| formula | symmetry | system | functional | remark | result |
|---|---|---|---|---|---|
| reaction Mo((CH3)3CN)2(N(CH3)2)2(g) + Si2H6(g) → MoSi2(s) + (CH3)3CNH2(g) + CH3C(CH2)CH3(g) + 2 CH3NCH2(g) + 7/2 H2(g) + 1/2 N2(g) | - | - | RPBE//rev-vdW-DF2 | this method missed its lab check, putting depositions too far uphill | reaction energy from total electronic energies -0.06 eV; thermodynamic driving force as ΔG of reaction at 200 °C, each gas at 1 bar -4.28 eV; thermodynamic driving force as ΔG of reaction at 300 °C, each gas at 1 bar -5.06 eV; thermodynamic driving force as ΔG of reaction at 400 °C, each gas at 1 bar -5.84 eV |
| reconstructed F-terminated a-Al2O3 surface | - | one impact of a neutral 50 eV Ar atom, at normal incidence, aiming point 0.1 Å from the highest-lying atom (F), impact line 0.07 Å from F 1.3 Å higher than the top and 0.98 Å from Al at the top, slab temperature 0 K | r2SCAN molecular dynamics | not checked against measurements; one trajectory, not a mean; a learned potential made the glass | count of broken slab bonds among the remaining atoms after relaxation 4; number of new bonds in the slab between the atoms that remain, after relaxing 3 |
| 4H-carborundum | - | O–C defect pair (O(C)–C(Si)), 4H polytype, charge +1, spin 1/2, on the hexagonal site of C and the quasi-cubic site of Si, about Cs symmetry, nucleus: C with 4 Si at 1.88 to 1.90 Å, 4.42 Å from the atom with the most spin | HSE06 | - | ¹³C hyperfine tensor eigenvalue with the smallest absolute value 15.7 MHz; intermediate-magnitude principal value of the ¹³C hyperfine tensor 15.8 MHz; A(¹³C) principal value (largest in magnitude) 20.9 MHz; core-polarization contribution to the ¹³C isotropic hyperfine coupling constant -1.42 MHz |
| amorphous indium gallium oxide with an atomic In:Ga ratio of 2:1 | - | H atom (neighbours In at 1.77 Å (which has 5 O); nearest O at 2.49 and 2.65 Å) at interstitial H (charge -1; as H on metal; nearest metals In at 1.8 Å, Ga at 2.5 Å, Ga at 2.8 Å, Ga at 2.9 Å and Ga at 3.0 Å) | LAK on r2SCAN geometries | such values missed their lab check, which had only other elements; a learned potential made the glass; usually not the lowest form at this charge; includes a lasting rearrangement of the glass | ²H quadrupole coupling constant C_Q 0.057 MHz; EFG asymmetry parameter η 0.11 |
| a shorted capacitor of wurtzite Al0.67Sc0.33N (0001) between Al(111) electrodes | - | 8 cation planes thick, ordered alloy with zigzag chains of the rarer cation, fcc Al strained to fit the film, abrupt single-domain model, polarized from bottom to top, with one N vacancy in the layer of cation plane 5 from the bottom, one per 55 Å², neutral cell, planes counted from the interface that the polarization points away from | r2SCAN+rVV10 | not checked against measurements; an electrode reconstructed | Fermi-level density of states of cation layer 1 0.046 per eV per cation; Fermi-level density of states of cation layer 2 0.0061 per eV per cation; Fermi-level density of states of cation layer 3 0.0026 per eV per cation; Fermi-level density of states of cation layer 4 0.0038 per eV per cation; Fermi-level density of states of cation layer 5 0.020 per eV per cation; Fermi-level density of states of cation layer 6 0.0017 per eV per cation |
| O interstitial near the Al2O3/Al0.25Ga0.75N(0001) interface | - | 0.9 Å into the amorphous Al2O3 from interface 1, the Ga face, (0001), of Al0.25Ga0.75N against Al2O3, bonded to 3 Al at charge +1, bonded to 3 Al at charge -2 | TASK | one site in one model; the defect moves or rebonds away from this site; its depth differs with its charge; the same calculation in HSE06 missed its lab check | effective Hubbard correlation energy U of the defect at charge 0 0.96 eV |
| bare WC(0001), ending in W | - | ordered monolayer of the thiol C18H38S (R-SH → RS* + ½ H2, R = octadecyl) | BEEF-vdW on rev-vdW-DF2 geometries | this kind of calculation missed its lab check | SAM packing density with the lowest energy per adsorbate (3.9 vs 4.55 vs 5.47) 3.90 molecules/nm² |
| BN | F-43m | Fe on B's site, charge -2, 3 unpaired electrons | r2SCAN | - | direction-independent on-site spring constant k of iron 27.1 eV/Å² |